Calculations on a Hf atom (bonded to 8 O at 2.10 to 2.42 Å; 4.6 Å from the defect's centre; 2.0 Å into the amorphous HfO2 from the interface) at interstitial O (charge +2; 5.4 Å into the amorphous HfO2 from the interface) in a stack of non-crystalline HfO2 layer over a non-crystalline SiO2 underlayer with HSE06 ΔSCF (remark: atoms' shifts narrowly missed their lab check; one small model of the interface; includes a wider rearrangement of the stack; the frozen core made Hf's shifts 21% too large in test molecules) yield a core-level Hf 4f binding-energy shift (relative to the same atom without the defect) of 0.13 eV.

Calculations on the bound F–vacancy pair, with the vacancy on the Ru site, in tetragonal RuO2 (P4_2/mnm) (F in V_Ru (2 Ru, 2 O nearby), displaced host O, solution energy with vacancy formation, F from HF, H2 released, μ_Ru = elemental Ru) with PBEsol on rescaled r2SCAN geometries (remark: not checked against measurements; run without spin, though r2SCAN would give the crystal moments) yield a solution energy (without zero-point energy) of 5.72 eV and a solution energy (with zero-point energy from r2SCAN) of 5.67 eV.

Calculations on Ca(Al)-Ti(Al) in wurtzite AlN (P6_3mc) (charge -1, spin 1/2, about Cs symmetry, nucleus: Al with 4 N at 1.86 to 1.90 Å, 3.15 Å from the atom with the most spin, mean of 2 alike) with PBEsol on HSE06 geometries yield a quadrupole coupling eQVzz/h of ²⁷Al of 2.23 MHz and a net spin on the atom (in its Voronoi cell) of 0.007 electrons.

With RPBE//rev-vdW-DF2, we obtain for the elementary step CH3OH* → CH2OH* + H* on the Ru(0001) surface precovered by 3.1 Me-amd nm⁻² (1.59 nm² cell, Me-amd: N,N'-dimethylacetamidinate) (remark: it binds differently on the clean surface; the clean surface's cell may differ in width) an energy of the transition state less that on the clean surface, both relative to the gas of 1.19 eV.

With HSE06 on r2SCAN geometries, we obtain for a Zn atom (neighbours O at 1.92, 1.93 and 1.94 Å; nearest metal In at 2.83 Å; 2.1 Å from the defect) at an O vacancy (charge +2; the missing O was bonded to 2 In and 2 Zn; nearest metals Zn at 2.1 Å, In at 2.4 Å, Zn at 2.5 Å, In at 2.7 Å and In at 3.2 Å) in amorphous In-Zn oxide (In:Zn = 2:1) (remark: such values missed their lab check; a learned potential made the glass) a quadrupole coupling C_Q of ⁶⁷Zn of 46.9 MHz and a field-gradient asymmetry η of 0.26.

Calculations on a capacitor at V = 0 (film: wurtzite GaN (0001), both electrodes: VN (111) with V termination) (8-cation-layer monodomain film, rock-salt VN electrodes strained to match it) with r2SCAN+rVV10 (remark: not checked against measurements; an interface reacted) yield an out-of-plane strain in the film's middle (relative to the bulk at the same in-plane lattice) of 0.1 %.

Calculations on cobalt substituted on an Mo site at the coincidence interface of tetragonal MoSi2(110) with Si-terminated 3C-polytype SiC(111) (one impurity atom per 0.71 nm², near-coincidence match of 4:9 surface cells, in-plane rotation 0.1°, misfit accommodated by straining SiC -2% and -2.3%) with r²SCAN (remark: not checked against measurements; an idealized interface, with no sites tried inside the SiC; includes a transfer of charge that parted faces wouldn't have) yield a free-surface segregation energy from a substitutional site in bulk MoSi2 (negative if bound) (solute on the SiC fracture surface) of 0.09 eV.

With r2SCAN+rVV10, we obtain for cubic rocksalt (B1) Al0.67Sc0.33N with zinc and hafnium substituting 8.33% and 8.33% of the cations, respectively (relaxed lattice parameters and positions (zero stress), one Al24Sc16Hf4Zn4N48 SQS, no configurational averaging) (remark: not checked against measurements) a lattice constant a of 4.284 Å.